Simulation summary

Within AM05, the point defect P_Se (site 2 of 5) in Cd6Zn2Se5Te3 (P3m1, #156) (1 out of 15) (remark: doubtful) is found to have a calculated width of the largest electronic gap close to EF of 0.295 eV.